| formula | case | functional | remark | energy of the segregated solute minus that of the solute on a substitutional site in bulk Mo [eV] |
|---|---|---|---|---|
| Ge impurity at the bcc Mo Σ7 (321)[-111] symmetric tilt GB | replacing Mo at the most compressed boundary site, coverage of one solute atom per 0.93 nm² | r²SCAN | this method missed its lab check | -0.94 |